At the scalar-relativistic r2SCAN level, a pair of neutral Ni and Tl atoms in vacuum (lowest electronic state found, head-on collision, by centre-of-mass energy) (remark: not checked against measurements) shows a turning-point distance for a collision energy of 300 eV of 0.896 Å, a turning-point distance for a collision energy of 1000 eV of 0.664 Å and a turning-point distance for a collision energy of 3000 eV of 0.4883 Å.
According to PBEsol (partly with r2SCAN force constants) + T-matrix and Boltzmann transport, Fe on Sn's site in rutile SnO2 in P42/mnm (charge +1, 3 unpaired electrons, no free-carrier scattering, 1e20 defects/cm³, averaged over directions) (remark: the same calculation in r2SCAN missed its lab check on dopants that give free carriers; the defect's scattering is probably a little low; leaves out scattering by the defect's spin or reorientation; the change in the bonds probably reaches beyond the atoms calculated; sensitive to a small gap between the defect's levels) has a lattice thermal conductivity κ_L at 200 K of 46.1 W/mK, a lattice thermal conductivity κ_L at 400 K of 22.8 W/mK and a lattice thermal conductivity κ_L at 600 K of 15.1 W/mK.
At the r2SCAN on r2SCAN+rVV10 geometries level, a surface F atom (bonded to Hf; 0.5 Å below the adsorbate-free surface's top heavy atom) beside intact adsorbed HCOOH on fluorinated monoclinic HfO2(-111), with 18.3 F per nm² (coverage 0.76 per nm²) (remark: the surface is metastable, as it has a lower form; a bond of the surface opens) shows an atoms-in-molecules (AIM) charge on F in the ground state of -0.68 e and a Bader charge on F in the core-hole state, including the charge of the hole of 0.05 e.
According to rev-vdW-DF2//r2SCAN+rVV10, the etch step (*Si)SiF3 + F(g) → *Si• + SiF4(g) (F• breaking the last Si-Si back bond; once the site has reacted with 2 HF) on Si(100)-(2×1), with one H on each dimer atom (1.18 nm² cell) (remark: not checked against measurements) has an overall reaction energy, separated reactants to separated products of -4.33 eV.
According to r2SCAN+rVV10, a 3-atom iridium nucleus on the surface of monolayer MoTe2 (lowest heaped or upright form) has a r_min(Ir-Ir) within the cluster of 2.40 Å, a d_min to surface Te of 2.48 Å, a Q_Bader of the cluster of -0.88 e, a total Hirshfeld spin moment of the cluster of 2.3 Bohr magnetons and a cluster–substrate binding energy excluding the relaxation of the detached cluster (positive = bound) of 5.57 eV.
At the B2GP-PLYP-D3(BJ)//ωB97X-D3(BJ) level, dissociative electron ionisation of an isolated GeF(OH)3 molecule into Ge(OH)3⁺, atomic fluorine and 2 outgoing electrons (remark: not checked against measurements) shows a thermochemical threshold at 0 K of 13.12 eV.
At the LAK on r2SCAN geometries level, an O atom (bonded to 1 In, 1 Ga and 1 Zn; to 2 In, 1 Ga and 1 Zn without the defect; 2.86 Å from the defect) at interstitial H (charge -1; as a hydroxyl; nearest metals Ga at 2.4 Å, Zn at 2.5 Å, In at 3.1 Å, Ga at 3.4 Å and Zn at 3.6 Å) in underdense amorphous InGaZnO4 of density 5.53 g/cm³ (remark: such values missed their lab check; a learned potential made the glass; metals trap two of the electrons, and in HSE06 such forms are almost never as stable as charge +1; includes a lasting rearrangement of the glass) shows a nuclear quadrupole coupling constant C_Q of ¹⁷O of 4.27 MHz.
According to rev-vdW-DF2, atomic H on the Ir(111) surface (the most weakly bound atom of an adsorbed layer of 10.3 H atoms/nm² (6 per cell), with the others left on the surface, most stable site) has a maximum displacement d_max of any host atom in response to all H in the supercell of 0.13 Å and an elastic energy stored in the cell's host lattice by all its hydrogen atoms of 0.15 eV.
According to CCSD(T)//ωB97X-D3(BJ), the gas-phase dissociative electron attachment e⁻ + MoF5Cl → MoF5⁻ + Cl (remark: not checked against measurements; a large triples correction) has a thermochemical threshold at 0 K of -1.34 eV.
According to optB88-vdW//rev-vdW-DF2, the reaction Ir(CH2CHCH2)(CO)3* → Ir(CH2CCH2)(CO)3* + H* on Si-terminated IrSi(011) (axes b < a < c) (remark: the same calculation in rev-vdW-DF2 missed its lab check) has a forward activation barrier from the adsorbed reactant of 1.46 eV and an energy of the activated complex relative to the reactant in the gas phase of -1.36 eV.
According to harmonic transition-state theory on optB88-vdW//rev-vdW-DF2, Al(CH3)3Cl* + RuCl3* → Al(CH3)2Cl* + Ru(CH3)Cl3* on Ru(0001) (remark: the same calculation in rev-vdW-DF2 missed its lab check on barriers; the barrier may be far too high, as the path may not begin at the reactant's lowest pose; the path may not begin at the reactant's pose; only an estimate, as no saddle converged) has a log10 of the site-normalized backward rate constant in s⁻¹ at unit coverages, 300 °C of 3.9.
At the B3LYP-D4/C-PCM with 12 explicit outer waters level, the [CrO2F4]²⁻ dianion in the aqueous phase (octahedral, singlet) shows a Cr–F bond length (avg.) of 1.950 Å, a mean Cr–oxo bond distance of 1.568 Å, a number of solute–outer water hydrogen bonds with the solute as donor of 0.00 and a number of hydrogen bonds donated to the solute by outer-shell water molecules of 6.
According to transition-state theory on rev-vdW-DF2//r2SCAN+rVV10, the reaction C2H5O* + H2 → EtOH + H* at a full inhibitor layer of ethanol (bound by EtOH → C2H5O* + ½ H2; 6.7 per nm²) on pristine W(110) (1.48 nm² cell, gas at 10 Pa) (remark: r2SCAN+rVV10 missed its lab check on layers' densities and losses; a barrierless path may exist; the saddle may be that of another motion) has a common logarithm of the rate coefficient for the reverse process (per second) at 250 °C of 11.7 and a log10 of the reaction probability at 250 °C of -6.5.
At the HSE06 ΔSCF on r2SCAN+rVV10 geometries level, a C atom (bonded to H, 2 C and Ru; C-C 1.43 to 1.51 Å, C-Ru 2.22 Å; one of 2 alike) of gaseous tricarbonyl(1,3-cyclohexadiene)ruthenium (Ru(chd)(CO)3) (isolated molecule) (remark: its lab check passed, but lacked some of these elements) shows a C 1s core ionization energy (vacuum-level reference, calibrated using one measured peak) of 290.14 eV and a carbon 1s core-electron binding energy shift (ΔCEBE) from C bonded to 4 H in gaseous CH4 of -0.70 eV.
According to r2SCAN meta-GGA, an O atom (bonded to 4 In; 3.14 Å from the defect) at an O vacancy (charge +2; the missing O was bonded to 3 In and 1 Zn; nearest metals In at 2.4 Å, In at 2.5 Å, In at 2.6 Å, Zn at 2.8 Å and In at 3.5 Å) in amorphous mixed oxide of indium, gallium and zinc in the atomic proportions 3:1:2 (remark: such values missed their lab check; a learned potential made the glass) has a nuclear quadrupole coupling constant C_Q of ¹⁷O of 1.97 MHz and a η (EFG) of 0.44.
At the RPBE//rev-vdW-DF2 level, SiCl4* → SiCl3* + Cl* on Ni/Si-terminated NiSi(111) shows an energy of the activated complex relative to the reactant in the gas phase of 1.05 eV.
According to r2SCAN+rVV10 on rescaled rev-vdW-DF2 geometries, H_Cu in the outermost atomic layer of Cu(111) (H sits at the side of the vacancy, whose formation is included) (remark: the same calculation in rev-vdW-DF2 missed its lab check on pure metals; metastable, as the impurity lies lower away from the site) has a substitution energy (H taken from gaseous ½ H2, Cu returned to solid Cu) of 1.05 eV and an energy of the impurity at this site relative to the same kind of site 4.1 Å deep (negative means more stable here) of -0.28 eV.
At the r2SCAN+rVV10 level, a free-standing rock-salt (Fm-3m) GaN(100) slab with 12 cation layers (bare) (remark: not checked against measurements) shows a surface energy σ (mean of both faces) of 1.40 J/m^2, a formation energy E_f with respect to bulk wurtzite (P63mc) of 997.5 meV per cation, an energy of the crystal that it was cut from relative to the bulk wurtzite (P63mc) phase of 867.8 meV per cation and an absolute vacuum-level difference between the two surfaces of 0.00 eV.
According to r2SCAN on r2SCAN+rVV10 geometries, a C atom (in C8H19N2OW; bonded to 3 H and C; one of 6 alike) of the adsorbed product of the step O-W(NtBu)2(NMe2)* + H2O → O-W(NtBu)2(OH)* + HNMe2 (earlier: W(NtBu)2(NMe2)2 binds at O-H and loses NMe2 as HNMe2) on silanol-terminated SiO2 (α-cristobalite, (101) face) with 4.9 single ≡Si–OH sites per nm² (coverage 0.61 per nm²) (remark: the product may have lower forms) has an atoms-in-molecules (AIM) charge on C in the ground state of 0.07 e, a Bader charge on C in the core-hole state, including the charge of the hole of -1.08 e, an adsorbate's uptake of Bader electrons in response to core ionisation (overstates the charge transfer) of 0.09 and an initial-state ΔBE(C 1s) range across like atoms (max − min) of 0.16 eV.
According to scalar-relativistic r2SCAN, a pair of neutral O and Cs atoms in vacuum (lowest electronic state found, relative to the separate atoms) (remark: not checked against measurements) has an energy relative to the separated atoms at R = 0.2 Å of 7989.1 eV, an energy relative to the separated atoms at R = 0.25 Å of 4921.2 eV, an energy relative to the separated atoms at R = 0.3 Å of 3252.0 eV, an energy relative to the separated atoms at R = 0.35 Å of 2267.6 eV, an energy relative to the separated atoms at R = 0.4 Å of 1626.4 eV and an energy relative to the separated atoms at R = 0.45 Å of 1180.0 eV.
At the r2SCAN-D4//ωB97X-D3(BJ) level, dissociative electron attachment to gas-phase RhH(PF3)2 yielding H⁻ and Rh(PF3)2 (remark: not checked against measurements) shows a thermochemical threshold at 0 K of 2.08 eV.
According to CCSD(T)//ωB97X-D3(BJ), dissociative electron attachment to gas-phase PdF4 yielding F⁻ and PdF3 (remark: not checked against measurements) has a thermochemical threshold at 0 K of -1.88 eV.
At the r2SCAN on r2SCAN+rVV10 geometries level, a surface Si atom (bonded to 3 Co and 2 Si, and to N of the adsorbate; 0.1 Å above the adsorbate-free surface's top heavy atom; one of 3 alike) beside intact adsorbed Hf(NEtMe)4 on CoSi2(111) without adsorbates, its outer trilayer consisting of one Co plane between two Si planes (coverage 0.91 per nm²) shows an atoms-in-molecules (AIM) charge on Si in the ground state of 0.91 e and a Bader charge on Si in the core-hole state, including the charge of the hole of 0.06 e.
According to B2GP-PLYP-D3(BJ)//ωB97X-D3(BJ), dissociative ionization of gaseous VO(OH) to VO⁺ + OH + 2e⁻ by electron impact (remark: not checked against measurements) has a thermochemical threshold at 0 K of 11.69 eV.